* α-cristobalite SiO2(101) with 4.9 single Si-OH groups per nm², reaction O-AlMeCl* + O3 → O-AlCl(CH2-OOOH)* (oxidant's insertion; following O-H* + AlMe2Cl → O-AlMeCl* + CH4; the grafted Al is bonded to one O and one OH of the surface), 1.63 nm² supercell: transition-state theory on rev-vdW-DF2//r2SCAN+rVV10 (remark: not checked against measurements; one determinant describes ozone poorly; the saddle may be that of another motion) log₁₀ of the rate of crossing the barrier from the gas, per free site, in s⁻¹, at p = 1 Torr and T = 100 °C -3.8, log₁₀ of the rate of crossing the barrier from the gas, per free site, in s⁻¹, at p = 1 Torr and T = 200 °C -2.6, log₁₀ of the rate of crossing the barrier from the gas, per free site, in s⁻¹, at p = 1 Torr and T = 300 °C -1.7, log₁₀ of the rate of crossing the barrier from the gas, per free site, in s⁻¹, at p = 1 Torr and T = 400 °C -1.1, log10(k/s⁻¹) from the adsorbed state at 100 °C 2.8, log10(k/s⁻¹) from the adsorbed state at 200 °C 4.8
* H-passivated Ge(111), reaction GeH4(g) + H* → GeH3* + H2(g) (exchange with a surface group; the molecule's Ge atom gives one of its own H atoms to the leaving group, and takes the surface's) at a surface Ge atom, 1.25 nm² supercell: transition-state theory on r2SCAN+rVV10 (remark: not checked against measurements) log₁₀ of the rate of crossing the barrier from the gas, per free site, in s⁻¹, at p = 1 Torr and T = 300 °C -11.9, log₁₀ of the rate of crossing the barrier from the gas, per free site, in s⁻¹, at p = 1 Torr and T = 400 °C -9.4, log₁₀ of the rate of crossing the barrier from the gas, per free site, in s⁻¹, at p = 1 Torr and T = 500 °C -7.4
* Si(100)-(2×1):H with one H per dimer atom, etch step (*Si)2(*SiH)Si• + HCl(g) → (*Si)2(*SiH)SiCl + H(g) (the dangling bond taking Cl from HCl), cell area 1.18 nm²: transition-state theory on RPBE//r2SCAN+rVV10 (remark: r2SCAN+rVV10 missed its lab check on barriers; semilocal DFT tends to lower or remove radicals' barriers) base-10 logarithm of the reaction rate in s⁻¹ per unoccupied site, starting from the gaseous reactant at 1 Torr and 25 °C -8.3, base-10 logarithm of the reaction rate in s⁻¹ per unoccupied site, starting from the gaseous reactant at 1 Torr and 250 °C -3.0, base-10 logarithm of the reaction rate in s⁻¹ per unoccupied site, starting from the gaseous reactant at 1 Torr and 600 °C 0.0
* bare rutile SnO2(110) slab, etch step CH2F2(g) → CH2F (on 1 O and 1 Sn) + F (on 1 Sn) (CH2F2 breaking its C-F bond), cell area 1.29 nm²: transition-state theory on r2SCAN+rVV10 (remark: not checked against measurements; sensitive to the slab's thickness) base-10 logarithm of the reaction rate in s⁻¹ per unoccupied site, starting from the gaseous reactant at 1 Torr and 250 °C -0.7, base-10 logarithm of the reaction rate in s⁻¹ per unoccupied site, starting from the gaseous reactant at 1 Torr and 600 °C 0.2, log10(k/s⁻¹) for barrier crossing from the adsorbed state at 25 °C -6.0, log10(k/s⁻¹) for barrier crossing from the adsorbed state at 250 °C 1.9, log10(k/s⁻¹) for barrier crossing from the adsorbed state at 600 °C 6.1
* bare β-Ga2O3(010), reaction H2 → H* + H* (dissociative adsorption), 1.37 nm² supercell: transition-state theory on HSE06-D3(BJ)//r2SCAN+rVV10 (remark: r2SCAN+rVV10 missed its lab check on barriers) log₁₀ of the rate of crossing the barrier from the gas, per free site, in s⁻¹, at p = 1 Torr and T = 100 °C 5.1, log₁₀ of the rate of crossing the barrier from the gas, per free site, in s⁻¹, at p = 1 Torr and T = 200 °C 4.7, log₁₀ of the rate of crossing the barrier from the gas, per free site, in s⁻¹, at p = 1 Torr and T = 300 °C 4.5, log₁₀ of the rate of crossing the barrier from the gas, per free site, in s⁻¹, at p = 1 Torr and T = 400 °C 4.3, log10(k/s⁻¹) from the adsorbed state at 100 °C 11.4, log10(k/s⁻¹) from the adsorbed state at 200 °C 11.5
* anatase TiO2(001) after fluorination to 4.7 terminal F per nm², etch step HCl(g) → Cl (on 1 Ti) + H (on 1 O), with the surface's Ti-F formed (HCl splitting its H-Cl bond, starting over Ti and O), 1.28 nm² supercell: transition-state theory on HSE06-D3(BJ)//r2SCAN+rVV10 (remark: not checked against measurements) log10 of the rate per vacant site in s⁻¹ for barrier crossing from the gas phase, 1 Torr and 25 °C 3.0, log10 of the rate per vacant site in s⁻¹ for barrier crossing from the gas phase, 1 Torr and 250 °C 3.0, log10 of the rate per vacant site in s⁻¹ for barrier crossing from the gas phase, 1 Torr and 600 °C 3.2, log10(k/s⁻¹) from the adsorbed state at 25 °C 10.4
* bare GaP(110), etch step NF3(g) → F (on 1 Ga) + NF2 (on 1 P) (NF3 breaking its N-F bond), 1.25 nm² cell: transition-state theory on ωB97M-V//r2SCAN+rVV10 (remark: not checked against measurements) log10 of the rate per vacant site in s⁻¹ for barrier crossing from the gas phase, 1 Torr and 25 °C -0.2, log10 of the rate per vacant site in s⁻¹ for barrier crossing from the gas phase, 1 Torr and 250 °C 0.9, log10 of the rate per vacant site in s⁻¹ for barrier crossing from the gas phase, 1 Torr and 600 °C 1.7, log10(k/s⁻¹) from the adsorbed state at 25 °C 6.7, log10(k/s⁻¹) from the adsorbed state at 250 °C 9.2, log10(k/s⁻¹) from the adsorbed state at 600 °C 10.6
* (10-10) LaCl3 surface, ligand transfer Cl* + H(Me2amd) → Me2amd* + HCl (Me2amd = N,N'-dimethylacetamidinate), which hands Me2amd to a top La atom (originally bonded to 8 Cl), 1.96 nm² supercell: transition-state theory on ωB97M-V//r2SCAN+rVV10 (remark: r2SCAN+rVV10 missed its lab check on barriers; a lower path may exist) log10 of the rate per vacant site in s⁻¹ for barrier crossing from the gas phase, 1 Torr and 350 °C -4.1, log10(k/s⁻¹) from the adsorbed state at 150 °C -9.9, log10(k/s⁻¹) from the adsorbed state at 250 °C -5.5, log10(k/s⁻¹) from the adsorbed state at 350 °C -2.5
* F/NH-terminated β-Si3N4(0001) (6.0 F/nm², 6.0 NH/nm²), etch step (*N)SiF3 + H(g) → *N• + SiHF3(g) (H• breaking the last Si-N back bond, from the Si side; once the site has reacted with 2 HF), cell area 1.50 nm²: transition-state theory on HSE06-D3(BJ)//r2SCAN+rVV10 with a ωB97M-V cluster correction (remark: r2SCAN+rVV10 missed its lab check on barriers; a lower path may exist; semilocal DFT tends to lower or remove radicals' barriers) base-10 logarithm of the reaction rate in s⁻¹ per unoccupied site, starting from the gaseous reactant at 1 Torr and 25 °C -15.0, base-10 logarithm of the reaction rate in s⁻¹ per unoccupied site, starting from the gaseous reactant at 1 Torr and 250 °C -6.6, base-10 logarithm of the reaction rate in s⁻¹ per unoccupied site, starting from the gaseous reactant at 1 Torr and 600 °C -2.1
* (2×1) Si0.5Ge0.5(100) with one hydrogen atom chemisorbed on each atom of the surface dimers, etch step (*Ge)2(*SiH)Ge• + CCl4(g) → (*Ge)2(*SiH)GeCl + CCl3(g) (the dangling bond taking Cl from CCl4), cell area 1.22 nm²: transition-state theory on HSE06-D3(BJ)//r2SCAN+rVV10 (remark: this method missed its lab check on barriers; one random arrangement of the alloy; semilocal DFT tends to lower or remove radicals' barriers) base-10 logarithm of the reaction rate in s⁻¹ per unoccupied site, starting from the gaseous reactant at 1 Torr and 250 °C 4.5, base-10 logarithm of the reaction rate in s⁻¹ per unoccupied site, starting from the gaseous reactant at 1 Torr and 600 °C 3.8, log10(k/s⁻¹) for barrier crossing from the adsorbed state at 25 °C 11.2, log10(k/s⁻¹) for barrier crossing from the adsorbed state at 250 °C 11.9, log10(k/s⁻¹) for barrier crossing from the adsorbed state at 600 °C 12.2
* bare GaAs(110), reaction H2O → OH* + H* (dissociative adsorption), 1.35 nm² cell: transition-state theory on rev-vdW-DF2//r2SCAN+rVV10 (remark: r2SCAN+rVV10 missed its lab check on barriers) log₁₀ of the rate of crossing the barrier from the gas, per free site, in s⁻¹, at p = 1 Torr and T = 100 °C -5.0, log₁₀ of the rate of crossing the barrier from the gas, per free site, in s⁻¹, at p = 1 Torr and T = 200 °C -3.4, log₁₀ of the rate of crossing the barrier from the gas, per free site, in s⁻¹, at p = 1 Torr and T = 300 °C -2.4, log₁₀ of the rate of crossing the barrier from the gas, per free site, in s⁻¹, at p = 1 Torr and T = 400 °C -1.7, log10(k/s⁻¹) from the adsorbed state at 100 °C -4.2, log10(k/s⁻¹) from the adsorbed state at 200 °C -0.5
* amorphous Si2N2O with 1.7 NH2, 3.4 OH and 3.4 NH per nm², etch step (*NH)2(*O)Si(OH) + H2O(g) → (*NH)2Si(OH)2 + *OH (H2O breaking the Si-O back bond), at the Si that starts bonded to O at 1.62, O at 1.66, N at 1.70 and N at 1.73 Å, whose 1.66 Å bond breaks, 1.18 nm² cell: transition-state theory on RPBE//r2SCAN+rVV10 (remark: r2SCAN+rVV10 missed its lab check on barriers; a lower path may exist; its edge-sharing tetrahedra may be unusually reactive; one patch of a glass that a learned potential made; one site of one small amorphous model; the surface is metastable, as it has a lower form) base-10 logarithm of the reaction rate in s⁻¹ per unoccupied site, starting from the gaseous reactant at 1 Torr and 25 °C -30.5, base-10 logarithm of the reaction rate in s⁻¹ per unoccupied site, starting from the gaseous reactant at 1 Torr and 250 °C -16.4, base-10 logarithm of the reaction rate in s⁻¹ per unoccupied site, starting from the gaseous reactant at 1 Torr and 600 °C -8.8, log10(k/s⁻¹) for barrier crossing from the adsorbed state at 25 °C -23.5, log10(k/s⁻¹) for barrier crossing from the adsorbed state at 250 °C -8.0
* fluorine-terminated m-HfO2(-111) with a F surface density of 18.3 nm⁻², ligand transfer F* + TiCl4 → Cl* + TiFCl3, which hands Cl to a top Hf atom (originally bonded to 5 F and 3 O; already with 2 Cl in place of as many F; already 2.8 Å from its original site), 1.31 nm² supercell: transition-state theory on rev-vdW-DF2//r2SCAN+rVV10 (remark: r2SCAN+rVV10 missed its lab check on barriers; a higher saddle may lie on the way; a lower path may exist; the barrier may be largely the molecule's release from another site; the starting surface has a lower form; the surface is metastable, as it has a lower form) log10 of the rate per vacant site in s⁻¹ for barrier crossing from the gas phase, 1 Torr and 150 °C -9.2, log10 of the rate per vacant site in s⁻¹ for barrier crossing from the gas phase, 1 Torr and 250 °C -7.5, log10 of the rate per vacant site in s⁻¹ for barrier crossing from the gas phase, 1 Torr and 350 °C -6.2
* LaF3(0001), ligand transfer F* + SiBr(CH3)3 → Br* + SiF(CH3)3, which hands Br to a top La atom (originally bonded to 9 F), 1.33 nm² cell: transition-state theory on ωB97M-V//r2SCAN+rVV10 (remark: r2SCAN+rVV10 missed its lab check on barriers) log10 of the rate per vacant site in s⁻¹ for barrier crossing from the gas phase, 1 Torr and 150 °C -1.7, log10 of the rate per vacant site in s⁻¹ for barrier crossing from the gas phase, 1 Torr and 250 °C -1.5, log10 of the rate per vacant site in s⁻¹ for barrier crossing from the gas phase, 1 Torr and 350 °C -1.2, log10(k/s⁻¹) from the adsorbed state at 150 °C 3.0, log10(k/s⁻¹) from the adsorbed state at 250 °C 4.6, log10(k/s⁻¹) from the adsorbed state at 350 °C 5.6
* amorphous InGaZnO4 with 6.9 OH/nm², reaction O-H* + Si2Cl6 → O-Si(SiCl3)Cl2* + HCl (first ligand exchange; SiCl3 = trichlorosilyl), 1.16 nm² supercell: transition-state theory on r2SCAN+rVV10 (remark: this method missed its lab check on barriers; a barrierless path may exist; a higher saddle may lie on the way; a lower path may exist; one patch of a glass that a learned potential made) log₁₀ of the rate of crossing the barrier from the gas, per free site, in s⁻¹, at p = 1 Torr and T = 200 °C 4.3, log₁₀ of the rate of crossing the barrier from the gas, per free site, in s⁻¹, at p = 1 Torr and T = 300 °C 3.5, log₁₀ of the rate of crossing the barrier from the gas, per free site, in s⁻¹, at p = 1 Torr and T = 400 °C 2.9
* Ge(001)-(2×1) with all other surface sites capped by H, reaction Si3H8(g) → SiH(SiH3)2* + H* (dissociative adsorption; SiH(SiH3)2 goes to the Ge atom and H to the Sn atom) at the two atoms of one dimer (bare Ge and bare Sn), 2.56 nm² supercell: transition-state theory on RPBE//r2SCAN+rVV10 (remark: r2SCAN+rVV10 missed its lab check on barriers; a lower path may exist) log₁₀ of the rate of crossing the barrier from the gas, per free site, in s⁻¹, at p = 1 Torr and T = 300 °C -9.4, log₁₀ of the rate of crossing the barrier from the gas, per free site, in s⁻¹, at p = 1 Torr and T = 400 °C -7.8, log₁₀ of the rate of crossing the barrier from the gas, per free site, in s⁻¹, at p = 1 Torr and T = 500 °C -6.7